{"compound": "trigonal CsLiGeF6", "space_group": "P312", "method": "DFT-HSE06", "ΔHf [eV/atom]": -2.87}
{"compound": "orthorhombic SrLaIr4Ge4", "space_group": "Cmmm", "method": "HISS", "DOS near EF (about ±0.2 eV) [states/eV per atom]": 0.257}
{"compound": "tetragonal SrTi2Ir3", "space_group": "P4/mmm", "method": "LAK", "DOS near EF (about ±0.2 eV) [states/eV per atom]": 0.551}
{"compound": "RbK3Po2", "space_group": "P-4m2", "method": "r2SCAN+D3(BJ)-ATM", "εs": 5.7}